Crystal	Symmetry	System	Method	Remark	Result
Cu2PS4	No. 121	biaxially strained by +2.4% in the (001) plane, cell otherwise fixed	SevenNet-l3i5 (machine-learned potential)	without LO-TO splitting	highest zone-center phonon frequency 454 cm⁻¹
antiperovskite Mg3NAs	Pm-3m	-	DSH	-	theoretical smallest direct gap 2.430 eV
NaBeAs	No. 187	-	GGA-PBEsol	-	formation energy -0.35 eV per atom
KMgBiCl6	No. 149	-	GGA-PBEsol	without LO-TO splitting	highest zone-center phonon frequency 282 cm⁻¹
YAgTeSe	No. 35	-	HSE	-	theoretical band gap 1.41 eV
Ag2CdSnS4	I-42m	-	HSE	-	theoretical band gap 1.36 eV
Ga2TaAsO8	No. 65	under biaxial strain of -2.4% in the (010) plane	GGA-PBEsol	-	volume 9.9 Å³ per atom
RuAl2	No. 70	under 3 GPa	GGA-PBEsol	without LO-TO splitting	highest zone-center phonon frequency 480 cm⁻¹
GaB2As3	No. 156	-	HSE	-	theoretical band gap 0.81 eV
Hf3CuAl3Si2	No. 189	-	GGA-PBEsol	-	volume 15.9 Å³ per atom
ZnSnF6	No. 149	-	r²SCAN	doubtful: two programs disagree under PBEsol	hole mass (harmonic mean over directions) 2.947 m_e
ScAlF6	No. 225	-	TM	doubtful	mean electron effective mass 6.35 electron masses
CdHg3O4	Pm	+1% biaxial strain in the (010) plane	HSE06+D3(BJ)	-	lowest optical phonon at the zone centre (negative if imaginary) 27.53 cm⁻¹
KRb2F3	No. 139	-	LDA	doubtful: it relaxed to a cell whose proportions differ from the given one's by over 8%	formation energy -2.53 eV per atom
CeSnO4	No. 123	1/1 SL	HSE	-	density 7.430 g/cm³; mean distance to the nearest neighbour 2.244 Å; lattice constant a 3.704 Å; lattice constant c 5.260 Å; mean distance from Ce to its 8 nearest neighbours 2.314 Å; mean distance from Sn to its 8 nearest neighbours 2.230 Å
2H-ScCuO2	No. 194	+1% uniaxial strain parallel to [0001]	PET-OMat-S+D3(BJ) (machine-learned potential)	-	energy relative to the unstrained cell 1.228 meV/atom; uniaxial stress, positive in tension 3.095 GPa